{"formula": "monoclinic Ga₂O₃", "case": "Rh_{Ga} center, charge 0, on the Ga site with 6 O at 1.94 to 2.07 Å, atom: Ga with 4 O at 1.83 to 1.87 Å, 3.4 Å from the defect", "xc": "r2SCAN ΔSCF", "remark": "such values missed their lab check, which had only other elements", "Ga 2p binding energy shift with respect to the corresponding site in the pristine bulk [eV]": -0.11, "Ga 2p core-level shift with respect to the site-averaged pristine bulk value [eV]": -0.07, "Ga 2p initial-state CLS vs. the equivalent site in defect-free bulk [eV]": -0.08, "ΔEB(Ga 2p) due to final-state effects (vs. the same site in the pristine host) [eV]": -0.03}
{"formula": "aqueous cleavage of the Si-Si bond of Si(AsH2)(SiH3)(OH)-SiH3 (a cluster model of silicon with arsenic) by F⁻", "case": "3 further explicit waters, etchant at 1 mol/L, an alternative to the lowest path found, associative path", "xc": "LC-ωPBE-D3(BJ)/SMD//B3LYP-D4", "remark": "this method missed its lab check", "Gibbs free energy of activation ΔG‡ at 25 °C for the greatest climb from the reactants or any previously reached minimum [kJ mol⁻¹]": 92.3}